## MnGa₄ (space group Im3̄m, #229)
LDA+SOC results
net spin moment: 0.00 μ_B/atom

## KAgO₂ (space group Pmmm, #47)
HSE06 hybrid DFT results
atomic volume: 16.1 A^3/atom